InGaZnO₄ (amorphous, quench rate = 3 K/ps), O atom (neighbours Zn at 1.95 Å (which has 4 O), Ga at 2.03 Å (5 O), In at 2.15 Å (3 O), In at 2.15 Å (6 O); 3.32 Å from the defect) at an O vacancy (charge +1; the missing O was bonded to 1 In, 1 Ga and 2 Zn; nearest metals In at 1.7 Å, Ga at 2.0 Å, Zn at 2.3 Å, Zn at 2.6 Å and Ga at 3.5 Å) by LAK on r2SCAN geometries (remark: a learned potential made the glass; this form is never the stable one in HSE06) → net s spin on the atom (in its PAW sphere) 0.002 electrons, net p spin on the atom (in its PAW sphere) 0.044 electrons